Simulation summary

AgLuSe<sub>2</sub> (No. 164), start: r²SCAN
functional: GW (G0W0 from r²SCAN)
computed band gap: 2.20 eV

MnClF (No. 31)
functional: r²SCAN
average volume per atom: 16.7 A^3/atom

Cr5MnB4 (P4/m), no spin
functional: GGA-PBE
ΔH<sub>f</sub>: -0.43 eV per atom

CsCdBr3 (Imma)
functional: r²SCAN+rVV10
mass per unit volume: 4.86 g/cm^3
decomposition energy ΔE<sub>d</sub> (compound minus competing phases): 18 meV atom⁻¹
cohesive energy: 2.79 eV per atom
experimental value: CsCdBr3 (hexagonal, P63/mmc): density 4.77 g/cm³

NbCo<sub>2</sub>SrO<sub>6</sub> (No. 5)
functional: a learned potential, on a structure that the potential relaxed and DFT didn't
MLIP-relaxed volume (no DFT relaxation): 13.25 A^3/atom
formation energy from a machine-learning potential on its own relaxed structure without DFT relaxation: -2.238 eV per atom
ML-potential decomposition energy (negative if stable, structure relaxed by the potential and not by DFT): 150 meV atom⁻¹

Ni<sub>3</sub>Sr<sub>2</sub>Te<sub>2</sub>O<sub>12</sub> (No. 5)
functional: r²SCAN
ΔH<sub>f</sub>: -1.65 eV per atom

Na$_3$CoO$_3$ (P$\bar{1}$)
functional: r²SCAN
maximum local moment m<sub>max</sub>: 2.67 μB
spontaneous magnetization: 0.00 T
energy change from FM to the most stable non-FM ordering: -2 meV per magnetic atom

Mn<sub>2</sub>KPS (No. 107)
functional: r²SCAN
net spin moment: 0.00 μB per atom